DFT results

Compound; Case; Method; Remark; Result
amorphous sp²-bonded BN; reaction B-N + HBr → B-Br + H-N of one molecule with one B-N bond, at one 1.48 Å bond picked as typical, with the attacked B bonded to 3 N, and the leaving N to 3 B at angles of 105° and 108° to the bond; r2SCAN+rVV10; "this method missed its lab check on reaction energies; the glass is a bond-switching model"; "ΔG_rxn (25 °C, each gas at 1 bar) 2.85 eV; ΔG_rxn (400 °C, each gas at 1 bar) 3.46 eV; ΔG_rxn (900 °C, each gas at 1 bar) 4.24 eV"
hydrogenated amorphous silicon, with 10% H (modelled as H12Si108); reaction Si-H + NH3 → Si-NH2 + H2 of one molecule with one Si-H bond, at one 1.5 Å bond picked as typical, with the attacked Si bonded to H at 1.50, Si at 2.33, Si at 2.35 and Si at 2.48 Å, and the leaving H to 1 Si; r2SCAN+rVV10; "this method missed its lab check on reaction energies; a learned potential made the glass; some cells of the glass have a lower form"; "ΔG_rxn (25 °C, gas-phase byproduct, each gas at 1 bar) -0.10 eV; ΔG_rxn (400 °C, gas-phase byproduct, each gas at 1 bar) 0.00 eV; ΔG_rxn (900 °C, gas-phase byproduct, each gas at 1 bar) 0.09 eV"
glassy As2Se3; reaction As-As + HF → As-F + H-As of one molecule with one As-As bond, single bond picked as typical, 2.52 Å, attacked As with Se/As neighbour counts 2/1, leaving As with Se/As counts 2/1, angles 93° and 106° to the bond; r2SCAN+rVV10; "this method missed its lab check on reaction energies; a learned potential made the glass"; "ΔG_rxn (25 °C, each gas at 1 bar) 0.94 eV; ΔG_rxn (400 °C, each gas at 1 bar) 1.46 eV; ΔG_rxn (900 °C, each gas at 1 bar) 2.12 eV"
amorphous SiBCN with 8% H (modelled as Si28B24N54C8H10); reaction Si-N + CH3OH → Si-OCH3 + H-N of one molecule with one Si-N bond, at one 1.84 Å bond picked for a low transition state and for a low product, with the attacked Si bonded to 4 N, and the leaving N to 3 Si at angles of 108° and 129° to the bond; r2SCAN+rVV10; "this method missed its lab check on reaction energies; the glass is a bond-switching model; this glass's gap and easiest reactions may be those of defects"; "ΔG_rxn (25 °C, each gas at 1 bar) -1.64 eV; ΔG_rxn (400 °C, each gas at 1 bar) -0.99 eV; ΔG_rxn (900 °C, each gas at 1 bar) -0.16 eV"
glassy TiSi2O6; reaction Si-O + H2O → Si-OH + H-O of one molecule with one Si-O bond, at a single typical bond 1.61 Å long, where the attacked silicon has 4 Si–O bonds and the leaving oxygen has 1 O–Si and 1 O–Ti bonds 139° apart; r2SCAN+rVV10; "this method missed its lab check on reaction energies; a learned potential made the glass; other bonds change too; the search is unsure in glasses with a metal; the attacked bond doesn't fully break; counted from a lower form of the glass"; "ΔG_rxn (25 °C, each gas at 1 bar) 0.73 eV; ΔG_rxn (400 °C, each gas at 1 bar) 1.38 eV; ΔG_rxn (900 °C, each gas at 1 bar) 2.20 eV"
glassy Hf2Si2O5N2; reaction Hf-O + H2 → Hf-H + H-O of one molecule with one Hf-O bond, at one representative 2.11 Å Hf–O bond, attacked Hf coordinated by 4 O and 2 N, leaving O by 1 Si and 2 Hf at 97° and 100° to that bond; r2SCAN+rVV10; "this method missed its lab check on reaction energies; a learned potential made the glass; other bonds change too; the search is unsure in glasses with a metal; the search may have missed a lower form"; "ΔG_rxn (25 °C, each gas at 1 bar) 2.93 eV; ΔG_rxn (400 °C, each gas at 1 bar) 3.44 eV; ΔG_rxn (900 °C, each gas at 1 bar) 4.13 eV"
hydrogen-free a-SiOC containing 9 at.% carbon (Si42C10O64 cell); reaction Si-C + CH3OH → Si-OCH3 + H-C of one molecule with one Si-C bond, at one 1.94 Å Si–C bond selected for a low transition-state energy, attacked Si coordinated by 3 O and 1 C, leaving C by 4 Si at 106°, 110° and 114° to that bond; r2SCAN+rVV10; "this method missed its lab check on reaction energies; the glass is a bond-switching model"; "ΔG_rxn (25 °C, each gas at 1 bar) -0.66 eV; ΔG_rxn (400 °C, each gas at 1 bar) 0.04 eV; ΔG_rxn (900 °C, each gas at 1 bar) 0.93 eV"
glassy TeO2; reaction Te-O + HF → Te-F + H-O of one molecule with one Te-O bond, representative scissile bond of 1.99 Å, attacked Te center 4-fold coordinated by O, departing O 2-fold by Te with a bond angle of 126°; r2SCAN+rVV10; "this method missed its lab check on reaction energies; a learned potential made the glass; other bonds change too; the molecule splits at another bond first; the attacked bond doesn't fully break"; "ΔG_rxn (25 °C, each gas at 1 bar) 0.95 eV; ΔG_rxn (400 °C, each gas at 1 bar) 1.47 eV; ΔG_rxn (900 °C, each gas at 1 bar) 2.15 eV"